DFT results

1. CrW6Mo2 (Immm, no. 71): HISS calculated E_g 0.00 eV
2. TiSi2-type Al2Ru, osmium-for-ruthenium substitution (OsRu), 1 in 8: DFT-HSE06 (remark: doubtful: it includes the strain energy of another functional's geometry) substitution energy 0.53 eV
3. Ga2Ti6C (P-62m, no. 189), neutral hydrogen interstitial (H_i), 27-atom cell, from the pure elements: SOGGA11 (remark: doubtful: it includes the strain energy of another functional's geometry) formation energy E_f -0.44 eV
4. Y8GeAs4S3 (R-3m, no. 166), antimony-for-arsenic substitution (SbAs) (site 2 of 2), 1 in 8: DFT (LDA) N(E) within ~0.4 eV of E_F 0.248 states/eV per atom
5. ScCu2O4 (I41/a), neutral He interstitial, 28-atom cell: DFT-r2SCAN N(E) within ~0.4 eV of E_F 0.216 states/eV per atom, spin polarisation near the Fermi level 77.71 %, M_tot per cell 4 Bohr magnetons, maximum atom-resolved spin moment 0.530 Bohr magnetons
6. Al5As4Sb (Cm, no. 8), sulfur-for-arsenic substitution (SAs) (site 2 of 2), 1 in 12: DFT-PBEsol substitution energy 0.12 eV
7. RbScTe2 (R-3m), (11-20) surface, 10.6 Å film: r²SCAN+D3(BJ)-ATM ionization potential (IP) 4.28 eV
8. pseudobrookite TiSc2O5, (001)-oriented surface, 15.0 Å film: DFT-HSE06 mean nearest-neighbour (NN) spacing 1.942 Å, slab thickness between the outermost nuclei 13.21 Å, minimum nearest-neighbour distance 1.733 Å
9. MgYAu2Zn2 (P-3m1), Cd substituting for Zn, 1 in 12: PET-OMAD-S (machine-learned potential) substitution energy 0.34 eV
10. SrGeF, slab cut parallel to the (11-20) plane, about 8 Å thick (on the ordered crystal's own axes), with Si for the outermost Ge: DFT-HSE06 (remark: doubtful) electron affinity (EA) 2.76 eV
11. HHgOF (P212121, no. 19), antimony-for-mercury substitution (SbHg), 1 in 8: HSE06+D3(BJ) substitution energy -0.77 eV
12. Ni2CoW (I4/mmm, no. 139), (100)-oriented surface, 3.5 Å film: DFT-HSE06 (remark: doubtful: it includes the strain energy of another functional's geometry) surface energy σ 2.90 J m⁻²